{"compound": "the reaction CH3C(CH)CH2* → CH2C(CH)CH2* + H* on Al/Ir-terminated IrAl(110)", "method": "RPBE//rev-vdW-DF2", "remark": "not checked against measurements", "reaction energy (each species adsorbed separately) [eV]": 0.59}
{"compound": "atomically smooth, adsorbate-free Cu-terminated CuAl(100) in the C2/m structure", "system": "cut with its top layer 0.14 Å above the next (Al) layer, primitive surface cell, cell with β = 125°", "method": "PBEsol + Boltzmann transport", "remark": "the same calculation in r2SCAN missed its lab check on pure metals", "diffuseness 1 - p of electron scattering (share of drift momentum lost, 0 if specular)": 0.257, "added resistivity times thickness per surface of a thick film (averaged over current directions) [μΩ cm nm]": 5.18, "added resistivity times thickness per surface of a thick film (current along [010]) [μΩ cm nm]": 3.69, "added resistivity times thickness per surface of a thick film (current along [001]) [μΩ cm nm]": 6.66, "diffuseness 1 - p of electron scattering (share of drift momentum lost, 0 if specular) (before relaxation)": 0.284, "added resistivity times thickness per surface of a thick film (if it were fully diffuse) [μΩ cm nm]": 20.13}
{"compound": "Ge–H bond-breaking reaction of SiGe with HF in aqueous media (cluster model: GeH(SiH3)2–H)", "system": "3 extra explicit H2O, [etchant] = 1 M, direct route, no adduct", "method": "ωB97M-V/SMD//B3LYP-D4", "remark": "this method missed its lab check; ωB97M-V's barriers for Ge and SiGe are far above those from measured etch rates", "gas-phase electronic part of the Gibbs energy barrier at 25 °C [kJ/mol]": 127.4, "continuum solvation part of the Gibbs energy barrier at 25 °C [kJ/mol]": -24.4, "zero-point part of the Gibbs energy barrier at 25 °C [kJ/mol]": -4.1, "thermal enthalpy part of the Gibbs energy barrier at 25 °C [kJ/mol]": 1.4, "entropic (-TΔS) part of the Gibbs energy barrier at 25 °C [kJ/mol]": 46.9}
{"compound": "amorphous In-Zn oxide (In:Zn = 2:1)", "system": "In atom (bonded to 6 O at 2.11 to 2.55 Å), defect-free, quenched sample 2", "method": "r²SCAN", "remark": "such values missed their lab check, which had only other elements; a learned potential made the glass; the sign means little, as η is near 1", "quadrupole coupling C_Q of ¹¹⁵In [MHz]": 206, "field-gradient asymmetry η": 0.92}
{"compound": "adsorbed CH3O on Ni–Si-terminated NiSi(010) (lattice constants ordered b < a < c)", "method": "r²SCAN+rVV10//rev-vdW-DF2", "remark": "the same calculation in rev-vdW-DF2 missed its lab check", "formation energy (against CH4(g), H2O(g) and H2(g)) [eV]": -0.25}
{"compound": "clean GaN(10-10) surface", "system": "etch step *NH2 + *NH → *N + NH3(g) (NH3 forming from NH2 and a neighbouring NH; once the site has reacted with 3 HF), computational cell spanning 0.99 nm² in the surface plane", "method": "r²SCAN+rVV10", "remark": "the initial surface may have a lower form", "highest occupied level of the slab (before the step, relative to vacuum) [eV]": -7.12, "lowest unoccupied level of the slab (before the step, relative to vacuum) [eV]": -5.05}
{"compound": "B on Si's site with added H near the interface of HfO2/SiO2 on Si0.75Ge0.25(001) strained to Si", "system": "3.1 Å into Si0.75Ge0.25 from interface 1 (top (001) face of Si0.75Ge0.25, in contact with SiO2)", "method": "HSE06", "remark": "one site in one model; shallow levels aren't counted", "stable charge across the gap of Si0.75Ge0.25 [e]": 0.00}
{"compound": "Cu self-diffusion along the Σ17 (410)[001] symmetric tilt grain boundary in fcc Cu", "method": "RPBE", "remark": "the same calculation in r2SCAN missed its lab check; may depend on the cell's width", "activation energy in the easiest direction minus the bulk's [eV]": -1.32}